When the (010) face of ordered Sn0.5Ge0.5O2 (space group P21/c) (9.3 Å thin film) is calculated with HSE06, the CBM depth below vacuum is 6.0 eV.

When the (100) face of Zn3O2S (space group Imm2) (6.9 Å thin film) is calculated with HSE06@PBE, the CBM depth below vacuum is 4.1 eV.

When the (11-20) face of Ga2AlAs3 (space group P3m1) (4.0 Å thin film) is calculated with HSE06, the CBM depth below vacuum is 3.4 eV.

When the (11-20) face of ordered Mg0.25Cd0.25Zn0.5S (space group P3m1) (3.9 Å thin film) is calculated with HSE06@PBE, the CBM depth below vacuum is 3.1 eV.

We ran PBEsol on the (110) face of zinc-blende ZnTe (6.6 Å thin film) and found that its CBM depth below vacuum is 3.6 eV. In the lab, ZnTe (F-43m) shows an electron affinity of 3.5 eV (300 K).

When a (110) film of BaCl2 (barium dichloride) (~10 Å thick, outermost Ba replaced by Sr) is calculated with PBEsol+D3(BJ), the CBM depth below vacuum is 1.9 eV.

When the (0001) face of β-trisilicon tetranitride (5.8 Å thin film) is calculated with LAK, the CBM depth below vacuum is 3.5 eV. Experimentally, Si3N4 (amorphous) has an electron affinity of 2.1 eV.

When the (010) face of ordered Si0.5Ge0.5 (space group Amm2) (H-capped slab of thickness 9.9 Å) is calculated with PBE, the CBM depth below vacuum is 3.5 eV.

We ran LAK on a sheet of InSbSeTe2 (space group R3m) (2 layers) (remark: doubtful) and found that its CBM depth below vacuum is 5.3 eV.

We ran rev-vdW-DF2 on a sheet of Mg3Br4Cl2 and found that its CBM depth below vacuum is 3.2 eV.

When a (10-10) film of Al6C3SeS2 (about 10 Å thick ({11-20} on the underlying hexagonal axes)) is calculated with PBEsol, the CBM depth below vacuum is 3.3 eV.

When the (001) face of PbHfO3 (lead hafnium oxide) (space group Pnma) (11.6 Å thin film) is calculated with LDA, the CBM depth below vacuum is 3.5 eV.

When the (001) face of MgC2 (magnesium dicarbide) (space group I4/mmm) (5.6 Å thin film) is calculated with HSE06@PBE, the CBM depth below vacuum is 3.2 eV.

When the (100) face of ordered K0.4Na0.6Cl (space group I4/mmm) (4.2 Å thin film) is calculated with r2SCAN0+D4, the CBM depth below vacuum is 0.8 eV.

We ran rSCAN on the (0001) face of GaInO3 (space group R-3) (18.8 Å thin film) and found that its CBM depth below vacuum is 4.2 eV.

We ran LDA on a sheet of SnPtS2Se2 (space group Pm) (2 layers) (remark: doubtful) and found that its CBM depth below vacuum is 5.4 eV.

We ran PBEsol on the (11-20) surface of delafossite LaCuO2 (space group R-3m) (7.6 Å film) and found that its CBM depth below vacuum is 1.6 eV.

When a sheet of WSeTe (space group P63mc) (2-layer) is calculated with rev-vdW-DF2 (remark: doubtful), the CBM depth below vacuum is 4.7 eV.

When a sheet of ordered Sn0.5Si0.5SSe (space group Pm) (2-layer) is calculated with revPBE+D3(BJ) (remark: doubtful), the CBM depth below vacuum is 5.3 eV.

We ran PBEsol on the (11-20) face of delafossite AuAlO2 (space group R-3m) (7.2 Å thin film) and found that its CBM depth below vacuum is 3.9 eV.

We ran HSE06@PBE on the (11-20) face of w-boron nitride (space group P63mc) (7.6 Å thin film) and found that its CBM depth below vacuum is 2.1 eV. In experiments on BN (cubic, F-43m), the electron affinity is -0.3 eV.

When the (11-20) face of La2ScAlO6 (space group R-3) (8.3 Å thin film) is calculated with r2SCAN, the CBM depth below vacuum is 2.0 eV.

We ran r2SCAN+rVV10 on the (11-20) surface of CaFCl (space group P63/mmc) (5.9 Å film) and found that its CBM depth below vacuum is 1.2 eV.

We ran HSE06@PBE on the (001) face of AlAs (aluminium arsenide) (space group Pa-3) (13.9 Å thin film) and found that its CBM depth below vacuum is 3.9 eV. Measurements on AlAs (F-43m) find an electron affinity of 3.5 eV (300 K).

We ran PBE0@PBE on the (010) face of Cd2ZnSeTe2 (space group Imm2) (4.3 Å thin film) and found that its CBM depth below vacuum is 2.9 eV.

We ran BLYP on the (110) face of zinc-blende indium monoantimonide (space group F-43m) (11.7 Å thin film) and found that its CBM depth below vacuum is 3.9 eV. Measurements on the (110) surface of InSb (F-43m) find an electron affinity of 4.59 eV (single crystal, (110) face, photoelectric threshold minus gap).

We ran LDA on a sheet of ScSbSe2Te (remark: doubtful) and found that its CBM depth below vacuum is 5.1 eV.

We ran RPBE+D3 on the (10-10) face of 4H-carborundum (space group P63mc) (H-capped slab of thickness 8.0 Å) and found that its CBM depth below vacuum is 2.2 eV.

We ran r2SCAN on a sheet of Si2GeP3 (remark: doubtful: the result may have an error that comes from the set-up or the analysis) and found that its CBM depth below vacuum is 4.0 eV.

We ran PBE+rVV10L on the (001) surface of LuN (space group Fm-3m) (7.1 Å film) and found that its CBM depth below vacuum is 3.0 eV.

When the (010) face of Na2Zn2S3 (space group P21/c) (7.1 Å thin film) is calculated with PBE, the CBM depth below vacuum is 2.4 eV.

We ran PBE on the (100) surface of GaAlP2 (space group P-4m2) (5.8 Å film) and found that its CBM depth below vacuum is 5.0 eV.